First-principles data

A Si_As center in SrMg2As2 in P-3m1, trigonal was studied in r2SCAN+rVV10, against HSE06's band edges, where its silicon acceptor ionization energy equals 0.56 eV and its deepest defect level measured from the nearest band edge equals 0.56 eV.